First-principles data

compound  symmetry  system  theory  result
Si1 Ti1  Fm-3m  (110) slab, film thickness 5.4 Å  DFT (PBE)  mean nearest-neighbor separation 2.506 Å; film thickness measured between the outermost atomic centers 4.000 Å; minimum interatomic distance 2.449 Å
GeCr2SiSe6  R3  sheet, 1 layer  rVV10  mean nearest-neighbor separation 2.410 Å; out-of-plane distance between the outermost atoms 3.291 Å; lattice constant a 6.362 Å
Mo1 P1 Zr1  P-62m  (10-10) slab, film thickness 11.9 Å  SevenNet-0 (machine-learned potential)  γ_surf 1.8 J/m^2
C54 TiSi2  -  neutral titanium vacancy (V_Ti), 36-atom host supercell  DFT-LDA  DOS within ~0.4 eV of E_F 0.412 states/eV per atom
C2 Nb1 Ta1  R-3m  (11-20) slab, film thickness 6.3 Å  DFT-LDA  γ_surf 3.7 J/m^2
Bi1 Sb1 Sn1 Te4  R3m  sheet, 1 ML  DFT-LDA  conduction band minimum below the vacuum level 4.6 eV
Al1 Ga2 Sb3  P3m1  silicon substituting for aluminum (Si_Al), site fraction 1/4  SevenNet-l3i5 (machine-learned potential)  substitution energy E_sub 0.8 eV
Ag1 As2 Cu1 S2  Pmn2_1  -  SevenNet-l3i5 (machine-learned potential)  incompressibility 53 GPa